[HSE06 on r2SCAN geometries] a-InGaZnO₄, Zn atom (bonded to 5 O at 1.90 to 2.18 Å), melt-quench model no. 2, without defects (remark: such values missed their lab check; a learned potential made the glass): ⁶⁷Zn quadrupole coupling constant (C_Q) = -18.6 MHz